Computed values

fergusonite yttrium tantalate in C2/c, no. 15 by DFT (PBE) → shortest distance between tantalum and a neighbouring atom 1.873 angstrom
HfTaO4 in P2_1/c, no. 14 by DFT (PBE) → shortest distance between tantalum and a neighbouring atom 2.040 angstrom
B-Ta2O5 in C2/c by r2SCAN meta-GGA → shortest distance between tantalum and a neighbouring atom 1.843 angstrom